First-principles data

Task: estimate the r²SCAN+D3(BJ) result for ordered Sr<sub>2</sub>Zn<sub>0.5</sub>Cd<sub>0.5</sub>PAs (Pm).
Answer: computed band gap E<sub>g</sub> 0.81 eV

Q: What does GGA-PBEsol give for LiTaN<sub>2</sub> (I-42d)?
A: The V/N is 12.9 A^3/atom.

Task: estimate the GGA-PBEsol result for zinc-blende GaAs (F-43m) (+3.6% strain along [111], no Poisson relaxation).
Answer: lowest Γ-point phonon frequency excluding acoustic modes (imaginary reported as negative) 243.9 cm⁻¹

Task: estimate the PET-OMAD-S (machine-learned potential) result for HfAg<sub>5</sub> (P-62m).
Answer: stiffness matrix element C44 28.61 GPa, isotropic Poisson ratio (VRH) 0.351, polycrystalline longitudinal elastic wave velocity v<sub>l</sub> 3.916 km/s, transverse acoustic velocity v<sub>T</sub> in polycrystalline form 1.873 km/s and Debye temperature from elastic wave velocities 243.0 K

Q: What does GAM give for LaPdMnGe<sub>2</sub> (I-4m2)?
A: The magnetic moment per atom is 0.84 Bohr magnetons per atom.

Task: estimate the mBJ result for CsPbGaCl<sub>6</sub> (P312) (remark: doubtful).
Answer: CBM effective mass 3.86 m₀

Task: estimate the r²SCAN result for VWNbRu (F-43m) (fixed VWMoRu cell).
Answer: average DOS within approximately ±0.2 eV of the Fermi level 0.572 states/eV per atom

Q: What does PET-MAD-S 1.6+D3(BJ) (machine-learned potential) give for BAl<sub>4</sub>As<sub>4</sub>Sb (Imm2)?
A: The lowest Γ-point phonon frequency excluding acoustic modes (imaginary reported as negative) is 59.95 cm⁻¹, the directionally averaged lattice thermal conductivity κ<sub>L</sub> at 300 K is 23.58 W/mK and the κ<sub>l</sub>,avg (300 K, no isotope scattering) is 23.79 W/mK.

Q: What does PET-OMAD-S (machine-learned potential) give for GaAlAsN (P3m1)?
A: The Voigt–Reuss–Hill shear modulus is 24.59 GPa, the Hill-averaged Young's modulus is 67.81 GPa, the stiffness matrix element C11 is 112.6 GPa, the stiffness matrix element C12 is 86.70 GPa, the stiffness matrix element C13 is 60.11 GPa and the stiffness matrix element C33 is 212.5 GPa.

Task: estimate the MS0 result for Rb<sub>2</sub>SnMg<sub>2</sub>Te<sub>4</sub> (C2/m).
Answer: V/N 36.8 A^3/atom

Q: What does LDA give for LaNiBN (P4/nmm)?
A: The average DOS within approximately ±0.2 eV of the Fermi level is 0.399 states/eV per atom.

Q: What does HISS give for Cu<sub>2</sub>HgSiSTe<sub>2</sub>Se (Cm) (strained +3.6% in shear between [001] and [010])?
A: The computed smallest valence-to-conduction band gap at the same k-point is 1.333 eV, the energy relative to the unstrained structure is 2.903 meV/atom and the shear component of the stress tensor is 1.057 GPa.

Task: estimate the GGA-PBEsol result for MgCd<sub>2</sub>S<sub>3</sub> (P-3m1) (biaxially strained by -1% in the (0001) plane).
Answer: energy relative to the unstrained structure 1.944 meV/atom and mean biaxial stress (tension positive) -1.472 GPa

Q: What does GGA-PBEsol give for Zr<sub>4</sub>PtAg (P4/mmm)?
A: The average DOS within approximately ±0.2 eV of the Fermi level is 0.540 states/eV per atom, the Voigt–Reuss–Hill shear modulus is 52.08 GPa, the Hill-averaged Young's modulus is 137.8 GPa, the stiffness matrix element C11 is 203.6 GPa, the stiffness matrix element C12 is 88.53 GPa and the stiffness matrix element C13 is 110.2 GPa.

Task: estimate the GGA-PBEsol result for Sr<sub>4</sub>PBiO (I4mm).
Answer: Voigt–Reuss–Hill shear modulus 28.48 GPa, Hill-averaged Young's modulus 70.35 GPa, stiffness matrix element C11 87.63 GPa, stiffness matrix element C12 27.85 GPa and stiffness matrix element C13 22.70 GPa

Q: What does LAK give for LiAgGa<sub>2</sub>S<sub>4</sub> (I-42m)?
A: The E<sub>f</sub> is -1.00 eV/atom.

Task: estimate the GGA-PBEsol result for Al<sub>3</sub>P<sub>2</sub>As (I-4m2) (biaxially strained by +1% in the (110) plane).
Answer: a 3.918 Å, c 16.77 Å, volumetric mass density 2.810 g cm⁻³, mean nearest-neighbour distance 2.397 Å, shortest center-to-vertex distance in the Al coordination polyhedron 2.387 Å and maximum distance from Al to its first-shell neighbors 2.446 Å

Task: estimate the r²SCAN+D3(BJ)-ATM result for RbScSbH (P3m1).
Answer: V/N 30.6 A^3/atom

Task: estimate the GGA-PBEsol result for CaMnSi<sub>2</sub>O<sub>6</sub> (R-3) (under uniaxial strain of -3% in the [11-20] direction).
Answer: lowest Γ-point phonon frequency excluding acoustic modes (imaginary reported as negative) 91.38 cm⁻¹

Task: estimate the r²SCAN result for YTi3B8 (P6/mmm).
Answer: V/N 9.4 A^3/atom

Q: What does OFR2 give for B2NP (Pmn21)?
A: The m<sub>h</sub>* (harmonic average over directions) is 0.369 m₀.

Task: estimate the HSE06 result for Zn3Cd2In2S8 (F222) (-3.6% biaxial strain in the (001) plane).
Answer: lowest Γ-point phonon frequency excluding acoustic modes (imaginary reported as negative) 38.88 cm⁻¹

Task: estimate the MACE-MPA-0 (machine-learned potential) result for SrCuGa (P4/nmm).
Answer: stiffness matrix element C44 7.35 GPa, isotropic Poisson ratio (VRH) 0.236, polycrystalline longitudinal elastic wave velocity v<sub>l</sub> 2.637 km/s, transverse acoustic velocity v<sub>T</sub> in polycrystalline form 1.551 km/s and Debye temperature from elastic wave velocities 176.0 K

Task: estimate the GGA-PBEsol result for VRu2Zn (P4/mmm) (at 8 GPa) (remark: without LO-TO splitting).
Answer: top zone-centre optical mode 270 cm⁻¹